| formula | space group | functional | modulus of rigidity [GPa] | Young modulus [GPa] |
|---|---|---|---|---|
| NaSnP | P3m1, #156 | r²SCAN+rVV10 | 21 | 52 |
| HgSbAs | R3m, #160 | r²SCAN+D4 | 9 | 23 |
| Re₃OsAl₄Si₄ | P4mm, #99 | r2SCAN meta-GGA | 149 | 366 |
| CsAuGa2S4 | P2/m | r²SCAN+rVV10 | 7 | 18 |
| Ti2GeO6 | Pbcn | r2SCAN meta-GGA | 110 | 286 |
| Li₃₁MnO₈SCl₁₅ | P4mm, #99 | r2SCAN meta-GGA | 27 | 68 |
| NaSb₂Te₄ | R3̄m, #166 | r²SCAN+rVV10 | 15 | 38 |
| Sc₄N₃Br | P6₃/mmc, #194 | r²SCAN+rVV10 | 89 | 219 |
| YThBe₂Si₂ | P3̄m1, #164 | r2SCAN meta-GGA | 91 | 212 |
| ScHfTi₂N₄ | R3̄m, #166 | r2SCAN meta-GGA | 183 | 447 |
| SrLaInSeS₃ | Pmc2₁, #26 | r²SCAN+rVV10 | 30 | 77 |
| NaTi₉Ta₄NS₂₅ | P1, #1 | r2SCAN meta-GGA | 17 | 42 |
| ZrTi₂C₃ | P3̄m1, #164 | r²SCAN+rVV10 | 181 | 438 |
| Sr3LaAl8 | R3m | r2SCAN meta-GGA | 43 | 103 |
| Ir₄Zn₂GaSi | R3̄m, #166 | r2SCAN meta-GGA | 104 | 274 |
| BaTh₃RuS₃ | P4/mmm, #123 | r²SCAN+rVV10 | 37 | 96 |
| K₃CuTe₂ | R3̄c, #167 | r²SCAN+rVV10 | 5 | 14 |
| Sr2MgCl6 | P-3 | r²SCAN+rVV10 | 18 | 47 |
| EuHg7GaP15 | Cm | r²SCAN+rVV10 | 18 | 46 |
| Mg₂PtIn | P6₃/mmc, #194 | r2SCAN meta-GGA | 35 | 92 |
| TiGeF6 | P213 | r2SCAN meta-GGA | 7 | 16 |
| Sc2AlTe | Cmcm | r2SCAN meta-GGA | 40 | 100 |
| Ra₂GeO₄ | Pbam, #55 | r2SCAN meta-GGA | 28 | 74 |
| CoB | Cmcm, #63 | r2SCAN meta-GGA | 163 | 414 |